- H-free amorphous silicon oxycarbide with 9 at.% C (Si42C10O64 model), one HCl molecule, at one cell's bottleneck, in a ring of 12 Si, 1 C and 11 O atoms, centred 2.72 Å from the nearest atom of the undisturbed glass, closest contact H to O 1.94 Å: transition-state theory on r2SCAN+rVV10 (remark: not checked against measurements; the glass is a bond-switching model; may hold only below about 10^4 Pa; for the intact gas, which may also react with the glass; the top is approximate, as no saddle converged; uncertain by an order of magnitude or more; a real film may be far more permeable) log10 of the permeability in mol/(m s Pa) (that cell's, dilute gas, 25 °C) -13.1
- potassium [Cmcm], r2SCAN structure, axes a < b < c: HSE06 + Boltzmann transport with a constant mean free path (remark: not checked against measurements; in the main functional it relaxed into a higher symmetry) transverse orbital magnetoresistance Δρ/ρ (averaged over three axes, with field times mean free path at 100 T nm) 0.60 %, transverse orbital magnetoresistance Δρ/ρ (averaged over three axes, with field times mean free path at 1000 T nm) 8.3 %, longitudinal orbital magnetoresistance Δρ/ρ (averaged over three axes, with field times mean free path at 100 T nm) 0.005 %, longitudinal orbital magnetoresistance Δρ/ρ (averaged over three axes, with field times mean free path at 1000 T nm) 0.010 %
- dissociative electron ionisation of an isolated TiF4(CO) molecule into TiF3(CO)⁺, atomic fluorine and 2 outgoing electrons: B2GP-PLYP-D3(BJ)//ωB97X-D3(BJ) (remark: not checked against measurements) thermochemical threshold energy at 0 K 13.63 eV
- surface reaction CH3CH2CH2CH2_ads → CH3CH2CH2CH_ads + H_ads on NiAl(110), Al/Ni termination: harmonic transition-state theory on optB88-vdW//rev-vdW-DF2 (remark: the same calculation in rev-vdW-DF2 missed its lab check on barriers) log10 of the forward rate constant in s⁻¹ (200 °C) 5.3, log10 of the forward rate constant in s⁻¹ (300 °C) 6.6, log10 of the forward rate constant in s⁻¹ (400 °C) 7.6, log10 of the backward rate constant in s⁻¹ (300 °C, per site at unit coverages) 8.9
- the gas-phase abstraction Ru(PhEt)(chd) + CH3 → Ru(cyclo[C(CH2CH2)CHCHCHCHCH])(chd) + CH4, PhEt: ethylbenzene, chd: 1,3-cyclohexadiene: PW6B95-D3(BJ)//ωB97X-D3(BJ) (remark: the same calculation in ωB97M-V missed its lab check on activation energies) activation enthalpy at 298 K (from separated reactants, doublet path) 44.6 kJ/mol
- polar orthorhombic (Pca21) Hf0.5Zr0.5O2 with Ge on 3.12% of the cation sites and uncompensated vacancies on 3.12% of the O sites, stress-free, one quasi-random Zr16Hf15GeO62 cell, single domain, axis 1 the long one and 3 along the polarization as counted from fluorite: DFT (LDA) (remark: not checked against measurements) piezoelectric constant d33 -3.5 pm/V, piezoelectric constant d31 -0.8 pm/V, piezoelectric constant d32 -3.3 pm/V, piezoelectric constant d15 -1.7 pm/V, piezoelectric constant d24 8.6 pm/V, piezoelectric constant d33,f of a clamped film (along c) -4.92 pm/V
- the gas-phase dissociative electron attachment e⁻ + WOCl4(OMe2) → WCl4(OMe2)⁻ + O: PBE0-D3(BJ)//ωB97X-D3(BJ) (remark: not checked against measurements) thermochemical threshold energy at 0 K 3.94 eV
- a free-standing (011) film of 8 cation layers cut from polar orthorhombic (Pca21) HfO2, polar axis c, with 4 H2O taken up on each face and 1 × (H⁺ taken off on the positive face and H⁺ added on the negative face) per 37 Å² cell: r2SCAN+rVV10 (remark: not checked against measurements) polar displacement in the film's middle as a share of the bulk's (along the bulk's direction) 106 %, polar displacement of the cations relative to the anions in the film's middle (in-plane magnitude) 0.209 Å, polar displacement of the cations relative to the anions in the film's middle (toward the positive face) 0.222 Å
- methylated amorphous SiO2 with 2.8 Si-CH3/nm² and 1.4 OH/nm² (model of SiOCH), inhibitor layer of (dimethylamino)trimethylsilane (bound by SiMe3(NMe2) + H* → SiC3H9* + C2H7N), 1.45 nm² cell: optB88-vdW//r2SCAN+rVV10 (remark: r2SCAN+rVV10 missed its lab check on layers' densities and losses; another form might fill its gaps; one patch of a glass that a learned potential made; the slab may have a lower form) reaction energy per added molecule (from 0 to 0.7 per nm²) -1.09 eV, reaction energy per added molecule (from 0.7 to 1.4 per nm²) 0.16 eV
- cobalt [P63/mmc], H at a vacancy trap site, ferromagnetic, vacancies in equilibrium, under 1 bar of H2, if no compound forms: PBEsol on rescaled RPBE geometries (remark: not checked against measurements) log10 of the solubility in H atoms per host atom (100 °C) -26.0, log10 of the solubility in H atoms per host atom (400 °C) -15.5, log10 of the solubility in H atoms per host atom (800 °C) -10.6
- Mo adatom on bare GaAs(110): r2SCAN+rVV10 (remark: this method missed its lab check on metal adatoms; it lies within the top layers, so is no ordinary adatom; functionals disagree on its spin) adsorption energy from the free atom (negative if bound) -2.887 eV
- gas-phase dissociation CHF=CH⁻ → CHF + CH⁻, parent molecule: 2-fluorovinyl radical: ωB97M-V//ωB97X-D3(BJ) (remark: not checked against measurements) dissociation energy at 0 K 6.65 eV